DFT results

Q: What does LAK give for IrO₃ (R3̄c, no. 167)?
A: The electronic density of states near the Fermi level (within about 0.4 eV) is 0.528 states/eV per atom.

Q: What does MACE-MPA-0 (machine-learned potential) give for Pd₂LaGeSb (P4/nmm, no. 129)?
A: The modulus of rigidity (Hill average) is 30.21 GPa, the VRH-averaged elastic modulus E is 81.74 GPa, the second-order elastic constant C11 is 132.4 GPa, the second-order elastic constant C12 is 59.16 GPa, the second-order elastic constant C13 is 78.81 GPa and the second-order elastic constant C33 is 140.2 GPa.